Calculated properties

tetragonal Ta₂Mn₃Al (P4/mmm, No. 123), -3.6% (110) biaxial strain by PBEsol+DMFT => maximum long-time d-shell magnetic moment in the paramagnetic phase 0.648 μB, largest unscreened (instantaneous) d-shell local moment 1.951 μB, quasiparticle mass renormalization 1.604
monoclinic Fe₃CoMn₂ (C2/m, No. 12), +0.8% (001) biaxial strain by PBEsol+DMFT => maximum long-time d-shell magnetic moment in the paramagnetic phase 0.975 μB, largest unscreened (instantaneous) d-shell local moment 2.290 μB, quasiparticle mass renormalization 2.061
hexagonal TiVS₂Se₂ (P6̄m2, No. 187) by PBEsol+DMFT => maximum long-time d-shell magnetic moment in the paramagnetic phase 0.642 μB, largest unscreened (instantaneous) d-shell local moment 1.858 μB, quasiparticle mass renormalization 1.606
orthorhombic FeAu₂In (Pmmm, No. 47) by PBEsol+DMFT => maximum long-time d-shell magnetic moment in the paramagnetic phase 2.427 μB, largest unscreened (instantaneous) d-shell local moment 2.630 μB
Co2AlSi2 (P-3m1) by PBEsol+DMFT => maximum long-time d-shell magnetic moment in the paramagnetic phase 0.061 μB, largest unscreened (instantaneous) d-shell local moment 1.284 μB, quasiparticle mass renormalization 1.184
C6H14Cl4CoN2 (P21/c) by PBEsol+DMFT => maximum long-time d-shell magnetic moment in the paramagnetic phase 2.867 μB, largest unscreened (instantaneous) d-shell local moment 2.891 μB
CrCoPt2 (P4/mmm), +4.5% biaxial strain in the (001) plane by PBEsol+DMFT => maximum long-time d-shell magnetic moment in the paramagnetic phase 3.403 μB, largest unscreened (instantaneous) d-shell local moment 3.675 μB
tetragonal Pt₄CoNi (P4/nmm, No. 129) by PBEsol+DMFT => maximum long-time d-shell magnetic moment in the paramagnetic phase 1.339 μB, largest unscreened (instantaneous) d-shell local moment 1.806 μB, quasiparticle mass renormalization 2.105
orthorhombic gallium vanadate (Cmcm, No. 63) by PBEsol+DMFT => maximum long-time d-shell magnetic moment in the paramagnetic phase 0.000 μB, largest unscreened (instantaneous) d-shell local moment 1.473 μB
MgRh2S4 (Fd-3m), on the lattice of MnRh2S4 by PBEsol+DMFT => maximum long-time d-shell magnetic moment in the paramagnetic phase 0.000 μB, largest unscreened (instantaneous) d-shell local moment 1.153 μB
trigonal Cu₃Pb₃Se₅Te (P3m1, No. 156), with the lattice vectors of Sn₃Pb₃Se₅Te by PBEsol+DMFT => maximum long-time d-shell magnetic moment in the paramagnetic phase 0.009 μB, largest unscreened (instantaneous) d-shell local moment 0.226 μB, quasiparticle mass renormalization 1.000
tetragonal FeRu₄In₅ (P4/mmm, No. 123) by PBEsol+DMFT => maximum long-time d-shell magnetic moment in the paramagnetic phase 2.102 μB, largest unscreened (instantaneous) d-shell local moment 2.458 μB
trigonal V₂Ti₄C₃N₃ (P3m1, No. 156) by PBEsol+DMFT => maximum long-time d-shell magnetic moment in the paramagnetic phase 0.285 μB, largest unscreened (instantaneous) d-shell local moment 1.752 μB, quasiparticle mass renormalization 1.267
FeIrNiGa (F-43m) by PBEsol+DMFT => maximum long-time d-shell magnetic moment in the paramagnetic phase 2.686 μB, largest unscreened (instantaneous) d-shell local moment 2.864 μB
rhombohedral VW₄S₉Te (R3m, No. 160) by PBEsol+DMFT => maximum long-time d-shell magnetic moment in the paramagnetic phase 0.500 μB, largest unscreened (instantaneous) d-shell local moment 1.827 μB, quasiparticle mass renormalization 1.433
TaMo2B2 (P4/mbm), +2.4% biaxial strain in the (001) plane by PBEsol+DMFT => maximum long-time d-shell magnetic moment in the paramagnetic phase 0.036 μB, largest unscreened (instantaneous) d-shell local moment 1.714 μB, quasiparticle mass renormalization 1.062
NaCrS2 (P-3m1), on the lattice of NaCrSe2 by PBEsol+DMFT => maximum long-time d-shell magnetic moment in the paramagnetic phase 3.170 μB, largest unscreened (instantaneous) d-shell local moment 3.368 μB
orthorhombic MnFe₃C₄ (Pmm2, No. 25), with the lattice vectors of MnFe₃B₄ by PBEsol+DMFT (remark: doubtful: a control may not isolate what it is meant to, or may not be quite as described) => maximum long-time d-shell magnetic moment in the paramagnetic phase 1.376 μB, largest unscreened (instantaneous) d-shell local moment 2.282 μB
cubic TiFe₄Ir (F4̄3m, No. 216), under uniaxial strain of -1.2% in the [001] direction by PBEsol+DMFT => maximum long-time d-shell magnetic moment in the paramagnetic phase 1.098 μB, largest unscreened (instantaneous) d-shell local moment 2.045 μB, quasiparticle mass renormalization 2.491
monoclinic Cr₅NiTe₈ (P2/m, No. 10), -0.5% (001) biaxial strain by PBEsol+DMFT => maximum long-time d-shell magnetic moment in the paramagnetic phase 3.432 μB, largest unscreened (instantaneous) d-shell local moment 3.656 μB
Co7Cu (Fm-3m) by PBEsol+DMFT => maximum long-time d-shell magnetic moment in the paramagnetic phase 0.901 μB, largest unscreened (instantaneous) d-shell local moment 1.641 μB, quasiparticle mass renormalization 2.609
monoclinic Fe₂TeSeS₂ (Pm, No. 6), +1% (100) biaxial strain by PBEsol+DMFT => maximum long-time d-shell magnetic moment in the paramagnetic phase 0.225 μB, largest unscreened (instantaneous) d-shell local moment 1.635 μB
CuCr5Se8 (F-43m) by PBEsol+DMFT => maximum long-time d-shell magnetic moment in the paramagnetic phase 3.826 μB, largest unscreened (instantaneous) d-shell local moment 3.997 μB
monoclinic NaTiHfTe₄ (Cm, No. 8) by PBEsol+DMFT => maximum long-time d-shell magnetic moment in the paramagnetic phase 0.521 μB, largest unscreened (instantaneous) d-shell local moment 1.600 μB, quasiparticle mass renormalization 1.391
YNiAlGa (Cmc21) by PBEsol+DMFT => maximum long-time d-shell magnetic moment in the paramagnetic phase 0.028 μB, largest unscreened (instantaneous) d-shell local moment 0.992 μB, quasiparticle mass renormalization 1.055
cubic lead nickelate (Pm3̄m, No. 221) by PBEsol+DMFT => maximum long-time d-shell magnetic moment in the paramagnetic phase 0.266 μB, largest unscreened (instantaneous) d-shell local moment 1.293 μB, quasiparticle mass renormalization 1.291
tetragonal CoNi₂Sn (P4/mmm, No. 123) by PBEsol+DMFT => maximum long-time d-shell magnetic moment in the paramagnetic phase 0.664 μB, largest unscreened (instantaneous) d-shell local moment 1.489 μB, quasiparticle mass renormalization 1.951
tetragonal CoIn₃Ni₄ (P4/mmm, No. 123) by PBEsol+DMFT => maximum long-time d-shell magnetic moment in the paramagnetic phase 1.742 μB, largest unscreened (instantaneous) d-shell local moment 1.917 μB
tetragonal BaVMnP₂ (I4̄m2, No. 119), -0.75% (001) biaxial strain by PBEsol+DMFT => maximum long-time d-shell magnetic moment in the paramagnetic phase 1.735 μB, largest unscreened (instantaneous) d-shell local moment 2.518 μB
tetragonal Ba₂CoF₆ (I4/mmm, No. 139) by PBEsol+DMFT => maximum long-time d-shell magnetic moment in the paramagnetic phase 2.919 μB, largest unscreened (instantaneous) d-shell local moment 2.932 μB
monoclinic Li₂NiBr₅ (Cm, No. 8), -1.6% (010) biaxial strain by PBEsol+DMFT => maximum long-time d-shell magnetic moment in the paramagnetic phase 0.332 μB, largest unscreened (instantaneous) d-shell local moment 1.188 μB, quasiparticle mass renormalization 1.677
hexagonal InNi₅ (P6̄2m, No. 189) by PBEsol+DMFT => maximum long-time d-shell magnetic moment in the paramagnetic phase 0.242 μB, largest unscreened (instantaneous) d-shell local moment 1.020 μB, quasiparticle mass renormalization 2.030